Simulation summary

DD-PBE0 on HSE06 geometries run on wurtzite aluminum nitride (space group P63mc), (O_N–O_N) defect complex, charge -1, spin 1/2, about C1 symmetry, nucleus: Al with 1 O at 1.91 Å and 3 N at 1.93 to 1.98 Å, with the most spin (remark: this charge is never the stable one) finished: quadrupole coupling eQVzz/h of ²⁷Al = -2.66 MHz, net spin on the atom (in its Voronoi cell) = 0.187 electrons